Calculated properties

Task: estimate the r2SCAN+rVV10 result for a free-standing (001) film of 6 cation layers cut from polar orthorhombic (Pca21) Hf0.5Zr0.5O2 (polar axis c, Hf and Zr in alternate planes, 1×2 cell, with 2 × (OH⁻ added on the positive face and H⁺ added on the negative face), doped with 1 Ge for Hf per 53 Å² cell, dopants in the middle layers) (remark: not checked against measurements).
Answer: mean effective coordination number of Ge 4.7, mean bond length of Ge 1.864 Å, mean Bader charge of Ge 2.47 e and mean change in the bond vectors far from the dopants 0.04 Å